SiO₂/Si₃N₄, added As atom (bonded to 1 O at 1.80 Å and 2 N at 1.81 to 2.04 Å; 0.4 Å into the amorphous Si3N4 from the interface) at a Si dangling bond (backed by two N and one O) with As in place of the Si (charge 0; 0.4 Å into the amorphous Si3N4 from the interface) in a stack by HSE06 (remark: one small model of the interface) -> IAO atomic charge of arsenic in the electronic ground state 1.13 e
4H-SiC [P63mc], Cl on C's site next to Mg on Si's site, 4H polytype, charge 0, spin 1/2, on the hexagonal site of C and the quasi-cubic site of Si, about C1 symmetry, nucleus: C with 4 Si at 1.83 to 1.90 Å, 1.83 Å from the atom with the most spin, the higher in isotropic coupling's size of 2 such by HSE06 -> smallest-magnitude principal value of the ¹³C hyperfine tensor 25.7 MHz, principal ¹³C hyperfine coupling constant of intermediate magnitude 25.9 MHz, ¹³C hyperfine tensor eigenvalue with the largest absolute value 32.4 MHz, core polarisation term of the ¹³C isotropic HFCC -0.41 MHz
a-InGaZnO (In:Ga:Zn = 3:1:1), O atom (bonded to 4 In at 2.07 to 2.28 Å), defect-free, quenched sample 8 by r²SCAN with semicore states (remark: such values missed their lab check; a learned potential made the glass) -> nuclear quadrupole coupling constant C_Q of ¹⁷O -2.85 MHz
aluminum nitride (AlN), Pt_Al, charge 0, spin 3/2, about C3v symmetry, nucleus: Pt with 4 N at 2.09 to 2.10 Å, part of the defect and with the most spin by r²SCAN on HSE06 geometries (remark: transition-metal guests' couplings missed their lab check; the orbital term is left out, and may be large; in a test radical the isotropic part was over 25% off the all-electron value) -> anisotropic ¹⁹⁵Pt hyperfine coupling constant b (A∥ = a + 2b) -5.85 MHz
a-InGaZnO (In:Ga:Zn = 1:3:2), metal with a share of the trapped electrons at interstitial H (charge -1; with two electrons trapped on metals) by LAK ΔSCF on r²SCAN geometries (remark: not checked against measurements; a learned potential made the glass; some sites include a lasting rearrangement of the glass; most sites are probably less stable than at charge +1) -> Ga 2p binding energy shift scatter (1σ, 20 sites where the selected atom is Ga) 0.28 eV, Zn 2p binding energy shift scatter (1σ, 6 sites where the selected atom is Zn) 0.29 eV
monoclinic ZrO2 [P21/c], F on O's site next to Ti on Zr's site, charge -1, spin 1, on the O site with 3 Zr at a mean 2.09 Å, about C1 symmetry, nucleus: F with 2 Zr at 2.15 to 2.26 Å and 1 Ti at 2.20 Å, part of the defect, 2.2 Å from the atom with the most spin by DD-PBE0 on HSE06 geometries -> isotropic part of the fluorine-19 hyperfine coupling 20.9 MHz, anisotropic hf coupling A_aniso of ¹⁹F (A∥ = A_iso + 2A_aniso) -3.72 MHz, site spin magnetisation (Voronoi-cell integration) 0.022 electrons
amorphous In-Ga oxide (In:Ga = 1:1), O atom (bonded to 2 In and 1 Ga; 2.89 Å from the defect) at interstitial H (charge -1; as H on metal; nearest metals Ga at 1.7 Å, Ga at 2.0 Å, In at 3.1 Å, In at 3.1 Å and In at 3.3 Å) by LAK on r²SCAN geometries (remark: such values missed their lab check; a learned potential made the glass; usually not the lowest form at this charge) -> nuclear quadrupole coupling constant C_Q of ¹⁷O 4.48 MHz
α-cristobalite SiO2(101) with 4.9 single silanols per nm², Br atom (bonded to Ta; Br-Ta 2.48 Å; one of 4 alike) of intact adsorbed TaBr5, coverage 0.61 per nm² by r²SCAN ΔSCF on r²SCAN+rVV10 geometries (remark: not checked against measurements) -> Br 3d5/2 core-level shift vs. the mean of the 5 Br atoms bonded to Ta in gas-phase TaBr₅ -1.29 eV, ΔBE_i(Br 3d5/2) vs. gas-phase TaBr₅ (Br bonded to Ta), mean over 5 such atoms -0.63 eV, core-hole screening (final-state) term of the Br 3d5/2 shift relative to Br bonded to Ta in gaseous TaBr₅, a 5-atom average -0.66 eV
hafnium silicate (HfSiO₄) [I4₁/amd], B_Si-P_Si, charge 0, Cs symmetry, local vibrational mode: the 4th highest of 6, in a phonon gap by r2SCAN (remark: its lab check passed, but had no case like this) -> Δω_harm (¹¹B→¹⁰B at defect B) 26.3 cm⁻¹
baddeleyite-type hafnium oxide, N_O-Sn_Hf, in its lowest form at each charge by DD-r²SCAN (remark: its two charges lie on unlike sites or axes; not checked against measurements) -> (+1/-1) CTL above the VBM 2.11 eV, pressure derivative of the (+1/-1) level position above the valence-band maximum 8 meV/GPa, shift per unit pressure of the (+1/-1) trap depth measured from the conduction band edge, EC − ET 0 meV/GPa
polar orthorhombic (Pca21) Hf₀.₅Zr₀.₅O₂ with Ba on 3.12% of the cation sites and compensating vacancies on 1.56% of the O sites, (111) film at +1% biaxial strain, one quasi-random Zr16Hf15BaO63 cell, uniform polarization reversal with oxygen crossing the cation planes, through Pbcm by r2SCAN (remark: the same calculation in r2SCAN+rVV10 missed its lab check; real films switch at far lower fields) -> forward intrinsic coercive field (maximum-slope estimate from the switching path) 17.4 MV/cm, intrinsic coercive field from max. dE/dP along the path, backward switching 16.2 MV/cm
(11̄02)-oriented α-phase Al₂O₃ (initially adsorbate-free) with 2 F substituted per O removed, at 6.6 O removed per nm², 1.22 nm² cell by r²SCAN+rVV10 (remark: a rebuilt layer, which a real surface needn't reach) -> number of broken back bonds per cell 3
aqueous conversion of [La(SO4)(H2O)8]⁺ (capped square antiprismatic, singlet, ligand bound by 1 sulfuryl O) to [La(SO4)(H2O)7]⁺ (square antiprismatic, singlet, ligand bound by 1 sulfuryl O), balanced by liquid water; ligand, in any protonation state: sulfate by ωB97M-V/SMD//B3LYP-D4 with no outer waters (remark: not checked against measurements) -> standard Gibbs energy difference (products − reactants) at 25 °C -6.8 kJ mol⁻¹
amorphous In-Ga-Zn oxide (In:Ga:Zn = 3:2:1), O atom (bonded to 2 In, 1 Ga and 1 Zn; 3.13 Å from the defect) at an O vacancy holding one H (charge +1; as H on metal; the missing O was bonded to 1 In, 2 Ga and 1 Zn; nearest metals Ga at 1.8 Å, In at 2.0 Å, Ga at 2.6 Å, Zn at 3.1 Å and Ga at 3.2 Å) by r2SCAN (remark: not checked against measurements; a learned potential made the glass; without the cell's charged background, about 0.2 eV higher per unit of positive charge; with the core hole its sign may differ) -> initial-state O 1s binding energy relative to the average for oxygen in the defect-free film 0.28 eV, O 1s BE shift (initial state only, same atom, defective minus pristine) -0.13 eV
Ag substituting for Rh at the Σ3 (111)[11̄0] symmetric tilt grain boundary in RhAl with the CsCl structure, one solute atom per 0.61 nm² by PBEsol (remark: not checked against measurements) -> min E_seg vs. substitutional solute in bulk RhAl (E_seg < 0: segregation favored) -1.21 eV
bare (001) surface of C54-TiSi₂, C atom (bonded to H, 2 C and Hf, and to Ti of the surface) of intact adsorbed HfCp(NMe2)3, coverage 0.64 per nm² by r²SCAN ΔSCF on r²SCAN+rVV10 geometries (remark: its lab check passed, but had no case like this; the thin slab distorts; the surface is metastable, as it has a lower form; partly dissociated, with a bond stretched by over 18%; at best metastable, as a reacted form is lower) -> C 1s core-level binding energy (CLBE, Fermi-level reference, aligned to one measured peak) 284.33 eV
niobium nitride (NbN) [P6̄m2], migration of the Ge interstitial by r2SCAN -> Bader charge on Ge at the saddle point -0.05 e, local magnetic moment on Ge in the transition state 0 Bohr magnetons, transition-state relaxation volume 21.3 Å3, shortest Ge–N separation in the transition-state geometry 1.74 Å, shortest Ge–Nb separation in the transition-state geometry 2.24 Å
elementary step CHNH* → CH* + NH* over Al/Cu-terminated CuAl₂(101) (θ phase) by RPBE//rev-vdW-DF2 -> energy barrier for the surface reaction from the adsorbed initial state 1.59 eV
aqueous conversion of [Te(C2H3O2)(OH)3(H2O)] (distorted square pyramidal, singlet, ligand bound by 1 carboxyl O) to [TeO(C2H4O2)(OH)2] (seesaw, singlet, ligand bound by 1 carboxyl O, protonated at carboxyl O), balanced by liquid water; ligand, in any protonation state: acetate by PBE0-D3(BJ)/SMD//B3LYP-D4 with no outer waters (remark: not checked against measurements) -> standard Gibbs energy difference (products − reactants) at 25 °C -3.1 kJ mol⁻¹
amorphous hydrogenated silicon carbide (a-SiC:H) containing 42 at.% hydrogen (Si₄₀C₄₄H₆₀ model), reaction Si-Si + H2S → Si-SH + H-Si of one molecule with one Si-Si bond, at one 2.4 Å bond picked for a low transition state, with the attacked Si bonded to 3 C and 1 Si, and the leaving Si to 3 C and 1 Si at angles of 96°, 101° and 118° to the bond by rev-vdW-DF2 on r²SCAN+rVV10 geometries (remark: the same calculation in r2SCAN+rVV10 missed its lab check on reaction energies; the glass is a bond-switching model; other bonds change too) -> reaction energy ΔE referenced to the isolated molecule and the bare glass, negative if favorable 0.33 eV
reaction Ru(C2H5)Cp(CO)2* + H* → Ru(C2H5)(CO)2* + CpH* on Ru(10-15) precovered with 11.8 H per nm², 1.69 nm² cell by rev-vdW-DF2 (remark: this method missed its lab check on clean surfaces' barriers; only an estimate, as no saddle converged) -> Ea relative to separately adsorbed reactants 2.68 eV
atomic C adsorbed on Al-terminated γ-TiAl(110) precovered with 17.5 Al per nm², 1.37 nm² cell by rev-vdW-DF2 -> q_Bader(ads) -2.78 e, ΔΦ_ads -0.02 eV, highest adsorbate normal-mode frequency (harmonic approximation) 656 cm⁻¹
wurtzite BeO [P63mc], interstitial K, in the growth that favours it most, with chemical potentials relative to the elements of 0 eV for K by r²SCAN with HSE06 band edges (remark: a lower state may be missing; not checked against measurements) -> formation energy at the VBM for charge state +1 5.98 eV, formation energy at the VBM for charge state 0 13.02 eV, midgap formation energy 10.76 eV
the reaction MoOBr3* → MoOBr2* + Br* on Si-terminated Mo5Si3(110) by optB88-vdW//rev-vdW-DF2 (remark: this method puts whole depositions too far uphill) -> ΔrE for separately adsorbed species -0.85 eV